Calculated properties

FeIr2Rh, (100) surface slab, ~8 Å thick ({110} of the parent tetragonal lattice), outermost Fe replaced by Co
functional: PBEsol
electron work function: 5.29 eV

(0 1 0) WIrRh surface in No. 11, 10.8 Å slab
functional: r2SCAN+SOC
electron work function: 5.10 eV

(3 1 1) Au surface in No. 229, 12.2 Å slab
functional: OFR2
electron work function: 5.19 eV
expt.: Au (fcc (A1), Fm-3m): work function = 4.9 eV

WMn2Si in Fm-3m, (110) surface, 10.1 Å film
functional: HSE06
remark: doubtful
electron work function: 4.63 eV

(10-10) MgZrSb2 surface in No. 164, 10.6 Å slab
functional: PBEsol
electron work function: 4.72 eV

(11-20) Ta2Nb2CN surface in No. 156, 9.3 Å slab
functional: PBEsol
electron work function: 3.60 eV

(0 1 0) CaYCu2Ga4 surface in No. 38, 10.6 Å slab
functional: r²SCAN
electron work function: 3.92 eV

CaZnP in C2/m, (100) surface, 9.6 Å film
functional: WC
electron work function: 3.12 eV

(1 0 1) Sc3Pt2In surface in No. 123, 12.6 Å slab
functional: r2SCAN+SOC
electron work function: 3.78 eV

Zr2MnRh, (110) surface slab, ≈11 Å thick, Mn → Fe substitution at the outermost Mn sites
functional: HSE06
electron work function: 4.11 eV

HfGeTe, (100) surface slab, ≈10 Å thick, Ge → Si substitution at the outermost Ge sites
functional: PBEsol
electron work function: 4.43 eV

RhMn3Te8, neutral Mn-site vacancy in a sheet, supercell of 36 atoms
functional: PBEsol
electron work function: 4.78 eV

NbTi2Te6 in No. 12, two-dimensional structure, 2L
functional: MS-PBEl
electron work function: 4.65 eV

(11-20) Si3CGe2 surface in No. 156, 7.3 Å slab
functional: PBEsol
electron work function: 4.70 eV

(0 0 1) Zr3Zn2O surface in No. 213, 7.2 Å slab
functional: PBEsol
electron work function: 3.51 eV

Sc6Zn5Sn, (010) surface slab, film thickness ~7 Å, {110}-oriented with respect to the parent cubic axes, Lu in place of the outermost Sc
functional: HISS+SOC
electron work function: 3.68 eV

AuCu in I41/amd, (100) surface, 11.3 Å film
functional: r²SCAN
electron work function: 4.63 eV

(0 0 1) MoSi2 surface in No. 62, 8.4 Å slab
functional: HISS
electron work function: 3.74 eV
expt.: MoSi2 (I4/mmm): work function = 4.73 eV

Ti5NbCo4 in P4/mmm, (110) surface, 8.3 Å film
functional: PBEsol
electron work function: 4.14 eV

(1 1 0) FePt2Au surface in No. 123, 7.8 Å slab
functional: r²SCAN
electron work function: 5.14 eV

TiCuGeSi in P4/nmm, (101) surface, 10.0 Å film
functional: HSE06
electron work function: 5.09 eV

(0 0 1) NbMoSi surface in No. 62, 16.1 Å slab
functional: SCAN+rVV10
electron work function: 4.56 eV

Hf2TaSSe5, neutral S-on-Se antisite (site 2 of 5) in a sheet, 27-atom cell
functional: HISS
remark: doubtful
electron work function: 5.00 eV

Y2Au2Pb in P42/mnm, (100) surface, 4.0 Å film
functional: HSE06
electron work function: 3.91 eV